Computed values

## NbTaCs6Po8 in P-43m, no. 215
HLE17 results
direction-averaged hole mass m_h (harmonic mean): 1.281 m_0

## Si3Bi4 in P-43m, no. 215
DFT-r2SCAN results
remark: doubtful: the gap is so narrow that the bands may be inverted
direction-averaged hole mass m_h (harmonic mean): 0.280 m_0

## Bi2Sr2BaO6 in I4/mmm, no. 139
DFT (LDA) results
direction-averaged hole mass m_h (harmonic mean): 0.252 m_0

## HfPbLa2O6 in R3, no. 146
TASK results
direction-averaged hole mass m_h (harmonic mean): 2.699 m_0

## Ga4In3P6As in Cm, no. 8
LAK results
direction-averaged hole mass m_h (harmonic mean): 0.253 m_0

## Lu2InGa2N5 in I4mm
DFT-PBEsol results
remark: doubtful: the gap is so narrow that the bands may be inverted
direction-averaged hole mass m_h (harmonic mean): 0.311 m_0

## magnesium fluoride in Cmce, no. 64
DFT-r2SCAN results
direction-averaged hole mass m_h (harmonic mean): 3.022 m_0

## Na2SiMoN4 in I-4, no. 82, +1.5% biaxial strain in the (001) plane
HISS results
remark: doubtful
direction-averaged hole mass m_h (harmonic mean): 2.029 m_0

## silver phosphide in Pm-3m, no. 221
DFT-r2SCAN results
direction-averaged hole mass m_h (harmonic mean): 0.654 m_0
elastic stiffness c11: 129.7 GPa
elastic stiffness c12: 11.11 GPa
elastic stiffness c44: -0.83 GPa

## Au2CaGeS2Se2 in C2, no. 5, -1.2% biaxial strain in the (100) plane
rev-vdW-DF2 results
direction-averaged hole mass m_h (harmonic mean): 0.599 m_0
energy relative to the unstrained structure: 0.977 meV/atom
average of the two in-plane principal stresses (tension taken as positive): -0.493 GPa

## NiInLi2F8 in Cmmm, no. 65
rev-vdW-DF2 results
remark: doubtful
direction-averaged hole mass m_h (harmonic mean): 4.920 m_0

## HfSiO4 in I41/amd, +1% uniaxial strain along [001], other dimensions held
GAM results
direction-averaged hole mass m_h (harmonic mean): 2.421 m_0
energy relative to the unstrained structure: 1.212 meV/atom
tension-positive uniaxial stress: 4.373 GPa